{"formula": "L10 CoPt", "sg": "P4/mmm", "xc": "PBEsol", "lowest ω_opt(Γ) (< 0 if imaginary) [cm^-1]": 162.3}
{"formula": "C18H10S2", "sg": "P21/c", "xc": "r2SCAN+D3(BJ)", "lowest ω_opt(Γ) (< 0 if imaginary) [cm^-1]": 49.93}
{"formula": "C₁₀H₁₂N₂O₈S₂", "sg": "P-1", "xc": "rVV10", "lowest ω_opt(Γ) (< 0 if imaginary) [cm^-1]": 53.56}
{"formula": "AgHg₂InS₄", "sg": "Pmn2₁", "xc": "MACE-MPA-0+D3(BJ) (machine-learned potential)", "lowest ω_opt(Γ) (< 0 if imaginary) [cm^-1]": 18.50}
{"formula": "Ag₃BrI₂", "sg": "Imm2", "xc": "PET-OMat-S (machine-learned potential)", "lowest ω_opt(Γ) (< 0 if imaginary) [cm^-1]": 22.98}
{"formula": "PdAu₅Ni₄", "sg": "Cmmm", "xc": "PBEsol", "lowest ω_opt(Γ) (< 0 if imaginary) [cm^-1]": 63.97}
{"formula": "TiSiSe", "sg": "P4/nmm", "xc": "PBEsol", "lowest ω_opt(Γ) (< 0 if imaginary) [cm^-1]": 137.9}
{"formula": "BaGa2HfO6", "sg": "R-3", "xc": "MACE-MPA-0+D3(BJ) (machine-learned potential)", "lowest ω_opt(Γ) (< 0 if imaginary) [cm^-1]": 63.80}